crystal, system, theory, remark, result
pristine Ru(0001), "N atom (bonded to 2 H and N, and to Ru of the surface; one of 2 alike) of intact adsorbed N2H4, at a coverage of 0.99/nm²", r2SCAN on r2SCAN+rVV10 geometries, -, "initial-state Bader charge of N (no core hole) -0.82 e; Q_Bader of N (final state, incl. core-hole charge) -1.02 e; screening electrons gained by the adsorbate with the core hole (Bader count, which overstates charge transfer) 0.70"
adsorbate-free anatase TiO2(101), "ordered monolayer of the sulfonic acid C6H6O3S (R-SO3H → RSO3* + H*, R = phenyl, H* on a surface anion), 3.45 molecules per square nanometre, with 2 in the computational cell", rev-vdW-DF2, this kind of calculation missed its lab check; such tilts were far too large, average tail tilt angle from the surface normal 40 °
"AlN:Mg,Ta (25 and 12.5 cat%, respectively), layered hexagonal structure with the layers fixed flat", "Al30Mg12Ta6N48 SQS supercell, one configuration, coherent with wurtzite (0001) at -2% biaxial strain", r2SCAN+rVV10, -, CN_eff(Al) 3.4; mean interatomic distance from Al to its bonded neighbors 1.810 Å; CN_eff(Ta) 3.9; mean interatomic distance from Ta to its bonded neighbors 1.923 Å; CN_eff(Mg) 3.5; mean interatomic distance from Mg to its bonded neighbors 1.929 Å
Cl-covered Ge(001)-2×1, "neutral Si atom on Ge's site, 1.28 nm² cell", HSE06-D3(BJ)//r2SCAN+rVV10, r2SCAN+rVV10 missed its lab check, "segregation energy from the ninth to the top atomic layer, negative if favourable -0.34 eV; energy of the atom in the second layer relative to the ninth layer 0.02 eV; segregation energy to the 3rd atomic layer from the 9th, between the dimer rows (negative = energetically favored) 0.03 eV; segregation energy from layer 9 to layer 3 (beneath a dimer row), negative if favorable -0.03 eV; layer-9-to-layer-4 segregation energy, inter-row position, negative values favour segregation 0.04 eV; segregation energy from layer 9 to layer 4 (beneath a dimer row), negative if favorable -0.04 eV"